Simulation summary

| Compound | Symmetry | Case | Theory | Result |
|---|---|---|---|---|
| HfTa$_2$C$_3$ | Immm | -0.5% (001) biaxial strain | PET-OMAD-S (machine-learned potential) | energy relative to the unstrained cell 0.968 meV/atom; mean in-plane stress, positive in tension -2.752 GPa |
| GeFe$_2$O$_4$ | Fd$\bar{3}$m | uniaxial ε_[111] = +1.6%, ε$_⊥$ = 0 | DFT (PBE) | mean distance to the nearest neighbour 1.905 Å; shortest distance from O to its first shell of neighbours 1.810 Å; longest distance from O to its first shell of neighbours 1.811 Å |